{"compound": "tetragonal MgAuP", "space_group": "No. 129", "method": "HSE06", "DOS within ~0.2 eV of E_F [states/eV per atom]": 0.028}
{"compound": "rhombohedral BaPdLiIn", "space_group": "No. 160", "method": "PBEsol", "DOS within ~0.2 eV of E_F [states/eV per atom]": 0.812, "Fermi-surface average of v_F [10⁵ m/s]": 3.734}
{"compound": "alpha-zirconium monosilicide", "space_group": "No. 62", "method": "r²SCAN", "DOS within ~0.2 eV of E_F [states/eV per atom]": 0.241}
{"compound": "cubic ZrVW4", "space_group": "No. 216", "system": "with the lattice vectors of ZrNbW4", "method": "OFR2", "DOS within ~0.2 eV of E_F [states/eV per atom]": 0.629}